With PET-OMat-S (machine-learned potential), we obtain for Ag1 Cl2 Na1 in R$\bar{3}$m, No. 166 a formation energy of -1.3 eV/atom.
Calculations on Co1 Ni2 Pt2 Si4 in P3m1, No. 156 with DFT (PBE) yield a formation energy of -0.3 eV/atom.
With DFT (PBEsol), we obtain for O4 Sn1 Ti1 in Pmn2$_{1}$, No. 31 a formation energy of -2.4 eV/atom.
Calculations on ScAlN2 in R-3m with vdW-DF-cx (remark: doubtful: it includes the strain energy of another functional's geometry) yield a formation energy of -2.0 eV/atom.
Calculations on ordered InSe$_{0.625}$S$_{0.375}$ in P3m1, No. 156 with BLYP+D3 (remark: doubtful: it includes the strain energy of another functional's geometry) yield a formation energy of -0.7 eV/atom.
With WC, we obtain for Ti2GeO6 in C222 a formation energy of -2.5 eV/atom.
Calculations on N3 Nb2 Ti1 in P$\bar{3}$m1, No. 164 with PBE+D2 (remark: doubtful: it includes the strain energy of another functional's geometry) yield a formation energy of -1.4 eV/atom.
Calculations on Cd1 O7 Zn6 in C2/m, No. 12 with MACE-MPA-0 (machine-learned potential) yield a formation energy of -1.4 eV/atom.
With WC, we obtain for Ba2 Hf3 O9 Sr1 in P$\bar{3}$m1, No. 164 (remark: doubtful: it includes the strain energy of another functional's geometry) a formation energy of -3.6 eV/atom.
Calculations on S1 Se1 W1 in P$\bar{6}$m2, No. 187 with PET-OMat-S (machine-learned potential) (remark: doubtful: it includes the strain energy of another functional's geometry) yield a formation energy of -0.6 eV/atom.
Calculations on Sn1 Ta1 Te4 in P2/m, No. 10 with r2SCAN+rVV10 yield a formation energy of -0.3 eV/atom.
With r2SCAN+SOC, we obtain for Hf1 N3 Nb1 Zr1 in P3m1, No. 156 a formation energy of -1.6 eV/atom.
With LAK, we obtain for Ir1 Ni2 Si6 in Immm, No. 71 (remark: doubtful: it includes the strain energy of another functional's geometry) a formation energy of -0.3 eV/atom.
Calculations on TiN in P63/mmc with DFT (PBEsol) (remark: doubtful: it includes the strain energy of another functional's geometry) yield a formation energy of -2.1 eV/atom. In experiments on TiN (NaCl type, Fm-3m), the formation enthalpy is -336 kJ/mol, or -1.74 eV/atom (298 K).
With r2SCAN meta-GGA, we obtain for V2O2Se in I4/mmm (remark: doubtful: it includes the strain energy of another functional's geometry) a formation energy of -1.9 eV/atom.
With DFT (PBEsol), we obtain for Ag1 Cr1 S2 in R$\bar{3}$m, No. 166 a formation energy of -0.5 eV/atom.